Calculated properties

Formula; Space group; Case; Theory; Result
PbMgOsO6; P312; -; r2SCAN meta-GGA; "400–700 nm absorption cross section per volume of a sphere in water in the small-particle limit 17 μm²/μm³; 700–1350 nm absorption cross section per volume of a sphere in water in the small-particle limit 7.6 μm²/μm³"
K3FeSe3; P21/c; -; r2SCAN+rVV10; formation energy per atom -1.13 eV/atom
Y6BiAs2P3; C2/m; -; r2SCAN meta-GGA; "closest Y–P contact distance 2.79 Å; closest Y–As contact distance 2.91 Å; closest Y–Bi contact distance 3.04 Å"
La8Al2Ge; C2/m; -; r2SCAN meta-GGA; "mean Bader basin volume V_Bader of La 29.9 Å³; mean Bader basin volume V_Bader of Al 35.7 Å³; mean Bader basin volume V_Bader of Ge 33.0 Å³"
Cs3TiCl6; C2/c; -; r2SCAN+U+rVV10; "elastic modulus c11 34.4 GPa; elastic modulus c12 17.5 GPa; elastic modulus c13 13.5 GPa; elastic modulus c22 28.7 GPa; elastic modulus c23 12.3 GPa; elastic modulus c33 28.6 GPa"
ScHf2Ti3; P-62m; -; r2SCAN meta-GGA; "closest Hf–Ti contact distance 2.99 Å; closest Sc–Ti contact distance 3.02 Å"
Y2MgRh4Ge3; P-4m2; -; r2SCAN meta-GGA; "optical dielectric constant (real part, 633 nm) 0.13; ε2 at 633 nm 16"
La3ZnSn3; C2/m; -; r2SCAN meta-GGA; magnetic moment per atom 0.07 Bohr magnetons per atom
VCo7; P-6m2; -; r2SCAN meta-GGA; "relative change in magnetic moment per unit volumetric strain, (dM/M)/(dV/V) 1.05; B 212 GPa"
C8H14K2O12; P2_1/c; -; r2SCAN+rVV10; "formation energy relative to the convex hull 100 meV per atom; cohesive energy of the solid 4.61 eV/atom; volumetric mass density 1.84 g/cm^3"
La2Ir3GaGe4; P-4m2; -; r2SCAN meta-GGA; "ħω_p (intraband, unscreened) 4.15 eV; lowest of the three principal unscreened plasma energies 2.34 eV; energy of the lowest-lying plasmon 15.88 eV; LSPR quality factor −ε′/ε″ (λ = 633 nm) 0.24; absorptance averaged over the solar spectrum in the opaque limit 43 %; T_vis of a 10 nm film 35 %"
Ca2ZnAl3; Cm; -; r2SCAN meta-GGA; formation energy per atom -0.34 eV/atom
BaCr2P2; I4/mmm; -; r2SCAN meta-GGA; V/N 20.6 Å³/atom
Ag5Pd2F12; P-1; -; HSE06 hybrid DFT; "maximum magnitude of the atomic-sphere moment μ(Pd) 0.65 μB; maximum magnitude of the atomic-sphere moment μ(Ag) 0.58 μB; maximum magnitude of the atomic-sphere moment μ(F) 0.12 μB"
TlCeCuSe3; Cmcm; -; r2SCAN+rVV10; "formation energy relative to the convex hull 0.0 meV per atom; cohesive energy of the solid 4.32 eV/atom; volumetric mass density 6.86 g/cm^3; formation energy with SOC -1.138 eV/atom"
BaScF5; C2/c; -; r2SCAN meta-GGA; splitting of the top two valence bands 0.00 eV
Na3Mn(BO3)(PO4); P2_1/m; -; r2SCAN+U; "mean Bader basin volume V_Bader of Na 8.7 Å³; mean Bader basin volume V_Bader of Mn 8.3 Å³; mean Bader basin volume V_Bader of B 1.8 Å³; mean Bader basin volume V_Bader of P 2.8 Å³; mean Bader basin volume V_Bader of O 16.4 Å³"
Ca3Cu2Zn2As4; P-3m1; -; r2SCAN meta-GGA; incompressibility 68 GPa
RbBaMoF6; P-31c; -; r2SCAN+U; mh (∥ ab) 34 m₀
LiSbO2; P21/c; 121Sb Mössbauer spectrum; r2SCAN+rVV10; site-averaged isomer shift δIS (rel. to InSb) -1.56 mm/s
Au3InGaSn; P2_1/m; -; r2SCAN meta-GGA; "spectral width of the indefinite-permittivity range 0.00 eV; average interband contribution to Im(ε) in the 800–2500 nm range 69"
Na2UNp2Se6; C2/m; -; r2SCAN+rVV10; electron effective mass 1.60 m₀
Ti3InN; C2/m; -; r2SCAN meta-GGA; incompressibility 142 GPa
YScAg4; Cmmm; -; r2SCAN meta-GGA; "wavelength of the dip in reflectivity 400 nm; reflectivity at the dip wavelength 37 %"